At the optB88-vdW//rev-vdW-DF2 level, the reaction Ni(iPr-dad)2(g) + 1/2 Si2Cl6(g) + 7/2 H2(g) → NiSi(s) + 4 CH3CCH(g) + 2 C2H4(g) + 3 HCl(g) + 4 NH3(g) (iPr-dad: 1,4-diisopropyl-1,4-diazabutadiene) (remark: this method missed its lab check, putting depositions too far uphill) shows a ΔE_el for the reaction of 9.72 eV, a Gibbs free energy of reaction at 200 °C and 1 bar partial pressure of each gas of 2.54 eV, a Gibbs free energy of reaction at 300 °C and 1 bar partial pressure of each gas of 1.12 eV and a Gibbs free energy of reaction at 400 °C and 1 bar partial pressure of each gas of -0.29 eV. At the DLPNO-CCSD(T)/CBS//B3LYP-D4 plus ωB97M-V/SMD solvation level, aqueous-phase Si–H scission of SiH₂(OH)-H by the OH⁻ ion (associative attack at 1 molar etchant, with 3 more water molecules included explicitly) (remark: this method missed its lab check) shows a ΔG‡(25 °C, largest rise from reactants or any earlier minimum) of 65.4 kJ/mol and a log10 of the Eyring rate constant per bond (s⁻¹) at 25 °C and 1 M etchant of 1.3. At the PBE0-D3(BJ) on r²SCAN+rVV10 geometries level, the reaction La-O + NH3 → La-NH2 + H-O of one molecule with one La-O bond in amorphous La₂O₃ network (for one 2.36 Å La–O linkage taken as typical, its attacked La having 6 bonds to O and its outgoing O bridging 4 La at 100°, 120° and 133° to the linkage) (remark: barely checked against measurements; a learned potential made the glass; other bonds change too; probably about 0.2 eV too low, to judge by coupled cluster on molecules; the search is unsure in glasses with a metal; the attacked bond doesn't fully break; a higher saddle may lie on the way) shows a transition state energy E_TS (referenced to the free gas and pristine glass) of 1.11 eV. According to rev-vdW-DF2, the reaction TiBr4* → TiBr3* + Br* on Si-terminated C54-TiSi2(111) precovered with 17.6 H per nm² (1.36 nm² cell) (remark: this method missed its lab check on clean surfaces' barriers; the layer has a lower arrangement that the search missed; the surface itself rearranges; the search may have missed a lower arrangement of the layer; may include a further rebuilding of the surface; it binds differently on the clean surface) has a difference in gas-referenced transition-state energy between the covered and clean surfaces (covered − clean) of 1.08 eV. At the DFT-LDA level, yttrium and tungsten co-doped HfO₂, monoclinic P21/c polymorph, 12.5% and 6.25% of cation sites respectively (zero stress, one Hf₂₆Y₄W₂O₆₄ special quasirandom structure (SQS)) (remark: not checked against measurements) shows a shortest lattice parameter of the pseudocubic cell of 5.078 angstrom, an intermediate pseudocubic lattice parameter of 5.165 angstrom and a max(a_pc, b_pc, c_pc) of 5.225 angstrom. At the hybrid DFT (HSE06) level, interstitial O near the a-HfO₂/a-In₂O₃ interface (1.7 Å into the amorphous HfO2 from interface 2, bonded to 2 In + 1 O at charge +2, bonded to 2 Hf + 1 In at charge -2) (remark: one site in one model; the defect moves or rebonds away from this site) shows a spin-only total magnetic moment of the supercell, charge state -1 of 1 Bohr magnetons, a shortest bond length of the O atom, to Hf, charge state -1 of 2.033 angstrom, an atomic charge of O in the intrinsic atomic orbital basis, charge state -1 of -0.81 e and a Hirshfeld spin on the main spin-bearing atom, O, q = -1 of 0.53 Bohr magnetons. At the ωB97M-V//ωB97X-D3(BJ) level, gaseous Ti(vinyl)(NMe2)2 (name: bis(dimethylamido)(vinyl)titanium) (remark: not checked against measurements) shows an electron affinity (adiabatic, anion rearranged) of 0.29 eV. According to RPBE, Bi at the Σ11 (332)[1-10] symmetric tilt grain boundary in fcc Cu (one solute atom per 1.20 nm²) (remark: only its sign in r2SCAN was checked against measurements) has a solute-induced change in the work of separation per solute atom in the Rice-Wang model, lowest-energy site on either fracture surface (negative = embrittling) of -1.60 eV. According to LAK on r²SCAN geometries, an In atom (bonded to 6 O; 3.54 Å from the defect) at an O vacancy holding one H (charge +1; as H on metal; the missing O was bonded to 4 In; nearest metals In at 2.1 Å, In at 2.2 Å, In at 2.2 Å, In at 2.4 Å and In at 3.8 Å) in amorphous InZnO_x (In/Zn = 5/1) (remark: such values missed their lab check, which had only other elements; a learned potential made the glass; includes a lasting rearrangement of the glass; the sign means little, as η is near 1) has a ¹¹⁵In C_Q of -89 MHz. According to DD-PBE0 on HSE06 geometries, Hf incorporated on the Al sublattice paired with C incorporated on the O sublattice (HfAl–CO) in corundum (Al₂O₃) (charge 0, spin 1/2, about C1 symmetry, nucleus: C with 3 Al at 1.91 to 2.01 Å and 1 Hf at 2.05 Å, part of the defect and with the most spin) has a carbon-13 contact hyperfine coupling of 52.7 MHz, a ¹³C anisotropic hyperfine parameter b (A∥ = a + 2b) of 65.0 MHz and a local spin population from Voronoi analysis of 0.747 electrons. At the DFT (r2SCAN) level, Moᵢ diffusion in α-quartz GeO₂ (path: the lowest for long-range travel along one line, charge +2) (remark: a rival form or path lies close; the supercell may bias an open shell's anisotropy; not checked against measurements) shows a rate of change of the diffusion barrier with equibiaxial tensile strain in the (001) plane of 30 meV/%, a smallest signed change in migration barrier per unit tensile strain over all orientations, uniaxial stress along [100] of 8 meV/% and a highest change in migration barrier per unit tensile strain over all orientations, uniaxial stress along [100] of 11 meV/%. According to ωB97M-V//ωB97X-D3(BJ), the oxidative addition reaction PtCl₂(CO) + H₂S → PtH(SH)Cl₂(CO) in the gas phase (remark: this method missed its lab check on transition metals' reaction enthalpies; a species has a lower, rearranged form) has a reaction enthalpy ΔH_r (298 K) of -21.5 kJ/mol, a free enthalpy of reaction Δ_rG at 100 °C and 1 bar of 33.5 kJ/mol, a free enthalpy of reaction Δ_rG at 200 °C and 1 bar of 48.0 kJ/mol, a free enthalpy of reaction Δ_rG at 300 °C and 1 bar of 62.3 kJ/mol and a free enthalpy of reaction Δ_rG at 400 °C and 1 bar of 76.3 kJ/mol. According to G0W0@ωB97X-D3(BJ)//ωB97X-D3(BJ), gaseous S2F2 (name: disulfur difluoride) (remark: not checked against measurements) has an ionisation energy of occupied level 8, counted from the highest, degenerate levels grouped of 21.6 eV, an ionisation energy of occupied level 9, counted from the highest, degenerate levels grouped of 26.5 eV and an ionisation energy of occupied level 10, counted from the highest, degenerate levels grouped of 37.6 eV. According to DFT (r2SCAN), substitutional Nb at the Al site of the Σ5 (310)[001] symmetric tilt grain boundary in CsCl-type RhAl (one solute per 0.84 nm² of boundary area) (remark: not checked against measurements) has an E_seg at the most stable segregation site, relative to a substitutional site in bulk RhAl (negative if bound) of -1.13 eV. At the r²SCAN+rVV10//rev-vdW-DF2 level, the reaction H2O* → OH* + H* on Al-terminated Ni2Al3(10-11) (remark: not checked against measurements) shows a reaction energy E_rxn, non-interacting separate adsorbates of -1.59 eV. At the r²SCAN+rVV10 level, the band of the bend of OH bonded to two Hf (mixed with the Hf-O stretch of OH bonded to two Hf; the 3rd highest in wavenumber of 3 such; one mode per cell) at the reacting site after the step O-H* + O-MoO2Cl* → (O)2MoO2* + HCl (earlier: MoO2Cl2 binds at O-H and loses Cl as HCl) on hydroxyl-covered monoclinic HfO₂(001) with 7.6 bridged OH groups per nm² (simulation cell of 1.1 nm²) (remark: the product may have lower forms; less sure, as it couples to atoms that were held) shows a share of the assigned vibration in the band of 31 %.